Calculated properties

When an N dangling bond (backed by two Si) near the interface of Si3N4 on the polar faces of GaN (5.3 Å into the amorphous Si3N4 from interface 1, the Ga face, (0001), of GaN against Si3N4) is calculated with DFT-HSE06 (remark: one site in one model; this method missed its lab check), the E(+1/0) − EV, with EV of GaN is 1.82 eV and the E(0/-1) − EV, with EV of GaN is 1.93 eV.

When a (V_N + 2H) defect near the interface of Al₂O₃ with the GaN(0001) substrate (6.2 Å into the GaN from interface 2, the N face, (000-1), of GaN against Al2O3) is calculated with DFT-HSE06 (remark: one site in one model; a metastable level; the passivant doesn't stay bonded at the defect; this method missed its lab check), the E(+3/+2) − EV, with EV of GaN is 1.73 eV.

When SiO₂/GaN(1-100) interface with a nearby nitrogen vacancy (0.5 Å into the GaN from interface 1, at a site bonded to 3 Ga + 1 Si) is calculated with DFT-HSE06 (remark: one site in one model; the defect moves or rebonds away from this site; includes a wider rearrangement of the stack; this method missed its lab check), the E(+3/+1) − EV, with EV of GaN is 1.71 eV, the thermodynamic transition level (+3/+1), energy below the conduction band edge of GaN is 1.50 eV, the Fermi level above the amorphous SiO₂ VBM at which charge states +3 and +1 have equal formation energy is 2.60 eV and the E_CBM(a-SiO₂) − ε(+3/+1) is 4.87 eV.